Simulation summary

PBEsol ΔSCF on r2SCAN+rVV10 geometries gives a surface Ti atom (bonded to 5 O, and to Cl of the adsorbate; 0.9 Å below the adsorbate-free surface's top heavy atom) beside reacted MoO2Cl2 (split into ClMoO2 (on O and Ti) and Cl (on Ti)) on bare (110) surface of rutile TiO2 (coverage 0.87 per nm²) (remark: its lab check passed, but had no case like this; its calibration, in a metal, may not carry over; other products may be lower; less sure, as electrons probably drifted into a level that the hole pulls down; less sure for a transition metal in a compound) a Ti 2p3/2 core ionization energy (relative to the vacuum level of the surface with no adsorbate, calibrated using one experimental peak) of 463.46 eV.

r2SCAN ΔSCF on r2SCAN+rVV10 geometries predicts that a Ti atom (in C7H13N2Ti; bonded to 2 N and 5 C, and to N of the surface) of the adsorbed product of the step N-Ti(C5H5)(NMe2)2* + NH3 → N-Ti(C5H5)(NH2)(NMe2)* + HNMe2 (earlier: TiCp(NMe2)3 binds at N-H and loses NMe2 as HNMe2) on NH/TiN(111) (1 ML, bulk-continuation N sites) (coverage 1.08 per nm²) (remark: its lab check passed, but had no case like this; an idealized termination; its calibration, in a metal, may not carry over; the product may have lower forms; less sure for a transition metal in a compound) has an E_B(Ti 2p3/2) (E_F = 0, calibrated to one experimental line) of 455.79 eV.